First-principles data

strontium- and silicon-codoped wurtzite GaN, with 25% and 25% of cation sites occupied, respectively, zero stress, one Ga24Sr12Si12N48 special quasirandom structure (SQS); HSE06 on r²SCAN+rVV10 geometries (remark: this method missed its lab check); calculated VBM–CBM gap (counting any defect levels) 2.00 eV
4H-SiC, vacancy–N defect pair (v_Si–N_C), on a hexagonal C lattice site and a quasi-cubic Si lattice site, total spin moment 1 μB in the 0 charge state and 2 μB in the -1 charge state; DD-r²SCAN (remark: may be a broken-symmetry spin state; such barriers missed their lab check, and real ones can be far lower); nonradiative electron capture barrier in the Marcus approximation, charge state 0 before capture 2.10 eV; height of the crossing point above the initial-state minimum in the configuration coordinate diagram, hole capture at q = -1 1.54 eV; activation barrier for capture of a hole at charge -1, Marcus model 1.64 eV
Al(NH2)2(NH3)-NHAl(NH2)2(NH3) cluster model of AlN at the second transition state of aluminum–nitrogen bond scission by HF2⁻ in aqueous medium, 3 further explicit waters, etchant at 1 mol/L, a path on which the metal first binds the new group; at this point: Al-N breaks; B3LYP-D4/C-PCM; Al–N distance to the leaving group 3.056 Å; imag. freq. (abs. value) 109 1/cm
sinoite (Si2N2O), O–C defect pair (O_N–C_N), charge +1, spin 1/2, about C1 symmetry, nucleus: C with 3 Si at 1.79 to 1.82 Å, part of the defect and with the most spin; DD-PBE0 on HSE06 geometries; ¹³C Fermi contact term a 64.0 MHz; dipolar ¹³C hyperfine coupling constant T (A∥ = a_iso + 2T) 67.9 MHz; integrated spin magnetization in the atom's Voronoi volume 0.806 electrons
W in Im-3m, cubic, ordered alloy with Sn substituting for 1 of 16 W atoms, W15Sn (Pm-3m), neutral cell, [100] uniaxial tension with lateral and shear stresses relaxed; DFT (r2SCAN); σ_true at 15% tensile strain 24.8 GPa; σ_true at 17.5% tensile strain 24.6 GPa; σ_true at 20% tensile strain 21.9 GPa
α-cristobalite SiO2(101) with 4.9 single silanols per nm², reaction O-Co(MeCp)* + H2O → O-Co(OH)* + MeCpH (co-reactant's ligand exchange; following O-H* + Co(MeCp)2 → O-Co(MeCp)* + MeCpH; the grafted Co is bonded to one O and one OH of the surface), 1.63 nm² cell; transition-state theory on RPBE//r²SCAN+rVV10 (remark: r2SCAN+rVV10 missed its lab check on barriers; a higher saddle may lie on the way; a spin crossing wasn't calculated; the reference surface relaxed to a lower form); log10 of the rate coefficient in s⁻¹ for crossing the barrier out of the adsorbed state at 300 °C 2.0; log10 of the rate coefficient in s⁻¹ for crossing the barrier out of the adsorbed state at 400 °C 3.6
In2O3 in the amorphous state, O atom (neighbours In at 2.13 Å (which has 5 O), In at 2.16 Å (5 O), In at 2.18 Å (6 O), In at 2.28 Å (5 O); 2.53 Å from the defect) at an O vacancy holding one H (charge +1; as H on metal; the missing O was bonded to 4 In; nearest metals In at 2.0 Å, In at 2.1 Å, In at 2.2 Å, In at 2.9 Å and In at 3.5 Å); HSE06 ΔSCF on r²SCAN geometries (remark: not checked against measurements; a learned potential made the glass; without the cell's charged background, about 0.2 eV higher per unit of positive charge); O 1s core-level shift (CLS) from the mean O binding energy in the pristine film 0.32 eV
m-HfO2, Zr–Zr defect pair (Zr_Hf–Zr_Hf), charge -1, spin 1/2, about C1 symmetry, nucleus: Hf with 7 O at 2.05 to 2.24 Å, 3.43 Å from the atom with the most spin; DD-PBE0 on HSE06 geometries (remark: hardly checked against measurements for such a metal; the isotropic part lacks core polarization); ¹⁷⁷Hf isotropic hyperfine parameter a_iso 16.2 MHz; axial part (A∥ − A_iso)/2 of the ¹⁷⁷Hf hyperfine tensor -0.74 MHz
wurtzite AlN in P63mc, Y on Al's site next to a vacancy of Al, charge -3; DFT (r2SCAN); Bader effective charge of an individual N atom at a distance of 4.1 Å from the defect center -2.40 e
V_O with added H near the a-La2O3/a-SiO2 interface, 2.4 Å into the a-La2O3 from interface 1; hybrid DFT (HSE06) (remark: one site in one model; the passivant doesn't stay bonded at the defect; an unsure charge correction; its depth differs with its charge; this method missed its lab check); trap energy ET − EV for the +3/+1 transition, with respect to the a-La2O3 valence band 2.84 eV
bare rutile TiO2(110), ordered monolayer of the carboxylic acid C8H8O2 (R-COOH → RCOO* + H*, R = benzyl, H* on a surface anion), coverage 2.61 molecules nm⁻², 1 per surface cell; BEEF-vdW on rev-vdW-DF2 geometries (remark: not checked against measurements; sensitive to the slab's thickness); monolayer formation energy per molecule from the uncoated substrate and the vapor (negative values favorable) -1.61 eV
Ti–O bond rupture upon OH⁻ attack on the Ti-silicate model compound Ti(OH)3-OSi(OH)3 in aqueous media, reactants plus 3 explicit H2O, etchant conc. 1 M, hydrolysis route; r²SCAN-D4/SMD//B3LYP-D4 (remark: this method missed its lab check; the vibrations don't confirm a saddle; includes the metal's uptake of water; the metal may hold too few waters; forms with a further bridge, which can be much lower, were left out); Gibbs energy of activation Δ‡G from separated reactants (titanium–oxygen bond cleavage, T = 25 °C) -23.4 kJ/mol
Ru in P63/mmc, hexagonal, ordered alloy with Se substituting for 1 of 16 Ru atoms, neutral Ru15Se cell of symmetry Pm; DFT-PBEsol; average lattice parameter a referred to the host unit cell 2.696 Å; average lattice parameter c referred to the host unit cell 4.286 Å
In2O3 (Ia-3) with B on 3.12% of the In sites (9.5×10²⁰ cm⁻³), periodic array of neutral dopants, site beside 6 O, at the undoped r2SCAN lattice, site symmetry 1, no spin-orbit coupling; TASK on r²SCAN geometries (remark: not checked against measurements; another form is close in energy, and other methods may prefer it); free carriers per dopant in the host bands 0.00
gas-phase ligand-exchange reaction HfF4 + BCl3 → HfClF3 + BCl2F; ωB97X-D3(BJ); entropy change at 298 K and 1 bar from the separated reactants to the singlet activated complex of step 1 of 2 -143.5 J/(mol K); zero-point energy contribution to the transition-state enthalpy relative to the separated reactants (singlet pathway, step 1 of 2) 1.2 kJ/mol
amorphous 3:2:1 indium-gallium-zinc oxide, Zn atom (bonded to 4 O at 1.88 to 2.12 Å), pristine structure from quench run 6; DFT (r2SCAN) (remark: such values missed their lab check; a learned potential made the glass); ⁶⁷Zn C_Q 29.8 MHz; asymmetry ηQ of the quadrupole coupling tensor 0.82
GB diffusion of Ga in the Σ5 (210)[001] symmetric tilt GB of fcc Rh; RPBE (remark: the same calculation in r2SCAN missed its lab check); energy of the segregated solute minus that at its most stable site in bulk Rh -0.43 eV
H2O2 + F⁻ (aq) oxidation of the Si–C bond of the SiC or SiCO cluster model Si(OH)F2–CH2SiH3, microsolvated by 3 additional waters, 1 M etchant with its components preassociated, oxidation via a stepwise route; ωB97M-V/SMD//B3LYP-D4 (remark: this method missed its lab check; probably too high, as this functional overestimates saddles with a long O-O bond); Gibbs free energy of activation ΔG‡ at 25 °C for the greatest climb from the reactants or any previously reached minimum 124.9 kJ/mol; log10 of the per-bond transition state theory rate in s⁻¹ at 25 °C with 1 M preformed etchant complex -9.1
gas-phase protolysis MoH(NH2)Cp2 + NH3 → Mo(NH2)2Cp2 + H2; PW6B95-D3(BJ)//ωB97X-D3(BJ) (remark: the same calculation in ωB97M-V missed its lab check on activation energies); activation enthalpy ΔH‡ at 298 K for the singlet pathway from isolated reactants 190.2 kJ/mol
diffusion of the pair of substitutional W and a vacancy on Ni sites in bulk CsCl-type NiAl; RPBE (remark: not checked against measurements); migration energy 2.33 eV
borosilicate glass (BSG) with 4 B atoms per 15 Si atoms (Si30B8O72 cell), reaction B-O + HCl → B-Cl + H-O of one molecule with one B-O bond, for one 1.36 Å bond taken as typical, with O (linking 1 B and 1 Si at 149°) displaced from the attacked B (3-fold coordinated by O); r²SCAN+rVV10 (remark: not checked against measurements; the glass is a bond-switching model); pre-reaction complex (PRC) formation energy from the free gas molecule and the empty glass host -0.28 eV
GaP (F-43m) with Sn on 6.25% of the Ga sites (1.5×10²¹ cm⁻³), periodic array of neutral dopants, at the undoped r2SCAN lattice, no spin-orbit coupling; TASK on r²SCAN geometries (remark: not checked against measurements); shift with doping of the lowest-lying state of the split conduction band minimum (CBM) -0.214 eV; unfolded spectral weight of the lowest component of the split conduction band minimum 78 %; shift of the second-lowest split CBM level upon doping 0.141 eV; spectral weight carried by the second-lowest level arising from the conduction-band-edge splitting 21 %
fluorine-passivated α-Al2O3(0001) with 10.2 fluorine atoms per nm², reaction Al* + NMe3(g) → Al(NMe3)* at a top Al atom (originally bonded to 3 F and 3 O), rebuilt surface, 1.37 nm² simulation cell; RPBE//r²SCAN+rVV10 (remark: not checked against measurements; a state may be metastable; the surface has many rebuilt forms, and lower ones may exist); energy of reaction for ligand uptake -0.71 eV
oxidation of the Si-Si bond in the SiH3-SiH3 cluster (a model for silicon) by H2O2 in aqueous medium, no further explicit waters, etchant at 1 mol/L, one-step oxidation; PBE0-D3(BJ)/SMD//B3LYP-D4 (remark: this method missed its lab check); reactant-complex free energy at 25 °C, referenced to the free reactants 21.9 kJ/mol; transition-state Gibbs free energy relative to separated reactants, formation of 2 Si-O bonds with Si-Si and O-O cleavage at 25 °C 162.7 kJ/mol; relative Gibbs energy of the post-reaction complex (25 °C, separated reactants as zero) -464.5 kJ/mol
BPSG (Si28B6P4O75 model, Si:B:P = 14:3:2), reaction B-O + H2S → B-SH + H-O of one molecule with one B-O bond, one site chosen for a low-lying TS, bond length 1.37 Å, attacked B neighbors: 3 O, leaving O neighbors: 1 B + 1 Si, B–O–Si angle: 127°; PBE0-D3(BJ) on r²SCAN+rVV10 geometries (remark: barely checked against measurements; the glass is a bond-switching model; probably about 0.2 eV too low, to judge by coupled cluster on molecules); ETS (vs. free gas + empty glass) 1.05 eV; barrier height from the molecule's lowest-energy configuration adjacent to the bond 1.19 eV
gas-phase dissociative electron attachment e⁻ + Co(acac)(CO) → Co(CO) + acac⁻, acac: acetylacetonato; B2GP-PLYP-D3(BJ)//ωB97X-D3(BJ) (remark: not checked against measurements); minimum energy thermochemically required for the reaction at 0 K 2.13 eV
Al2Au in Fm-3m, cubic, isolated [100] wire in vacuum, 0.83 nm in diameter,, 18-atom Al12Au6 repeat unit, axial transport at 300 K; PBEsol on rescaled r²SCAN geometries (remark: not checked against measurements); G_ball 3.54 G₀; ballistic Landauer conductance per cross-sectional area G/A 0.508 ×10¹⁵ S/m²; specific ballistic conductance (G/A) divided by its bulk value 0.684; (σ/τ)/(σ/τ)_bulk at equal constant τ 0.343
wurtzite ZnO in P63mc, Li on Zn's site next to a vacancy of Zn, charge -1, spin 1, about C1 symmetry, nucleus: Zn with 4 O at 1.95 to 1.97 Å, 1.97 Å from the atom with the most spin, the higher in isotropic coupling's size of 2 such; PBEsol on HSE06 geometries; zinc-67 nuclear quadrupole coupling constant (NQCC) 10.5 MHz; integrated spin magnetization in the atom's Voronoi volume 0.017 electrons
lateral Ru transport along the coincidence interface of the (111) face of Cu with the Si-terminated (111) face of 3C-SiC, domain-matched at 13:9 surface unit cells, 13.9° twist, SiC carrying strains of -1.4% and -1.4%; DFT-PBEsol (remark: the same calculation in r2SCAN missed its lab check; an idealized interface; may depend on the cell's width); energy of the Ru_Cu–v_Cu pair above the most favourable Ru configuration there 1.04 eV
GaN(10-10), with one F on each top Ga and one H on each top N, N atom (in C8H25HfN4; bonded to 2 C and Hf; one of 3 alike) of reacted Hf(NMe2)4 (turned into C8H25HfN4 (with H from the slab, on F)), coverage 1.01 per nm²; HSE06 ΔSCF on r²SCAN+rVV10 geometries (remark: its lab check passed, but had no case like this; other products may be lower); N 1s BE (vs. E_vac of the adsorbate-free surface, one-point calibration to experiment) 403.70 eV; ΔBE(N 1s) vs. the substrate peak -0.17 eV
bare Cu2O(111), reaction InMe3 → InMe2* + Me* (dissociative adsorption), 1.24 nm² surface cell; r²SCAN+rVV10 (remark: this method missed its lab check on barriers; a lower path may exist; the reference surface relaxed to a lower form; the surface rearranged as it relaxed); energy of the activated complex with the isolated reactants taken as zero -1.65 eV; ΔE‡_rev 0.30 eV
amorphous In-Ga-Zn oxide (In:Ga:Zn = 5:1:6), In atom (neighbours O at 2.10, 2.15, 2.16, 2.19 and 2.20 Å; nearest metal Zn at 2.99 Å; 2.3 Å from the defect) at an O vacancy with one H 3.5 Å away (charge 0; as H on metal; the missing O was bonded to 3 In; the metals nearest to the vacant site are In at 2.0 Å, In at 2.3 Å, In at 2.5 Å, In at 2.8 Å and Zn at 3.4 Å); DFT (r2SCAN) (remark: a learned potential made the glass; it may ionize in a larger cell; this form is never the stable one in HSE06); s-orbital spin population in the atom's PAW sphere 0.003 electrons; p-electron spin moment of the atom within its PAW sphere 0.004 electrons; local d spin magnetization in the PAW sphere 0.004 electrons